First-principles data

breakdown of Rh(CH2CHCH2)2 already adsorbed on rhodium (211) into Rh(CH2CHCH2)* and CH2CHCH2* by optB88-vdW//rev-vdW-DF2 (remark: the same calculation in rev-vdW-DF2 missed its lab check) => barrier height from the adsorbed reactant to the transition state 0.03 eV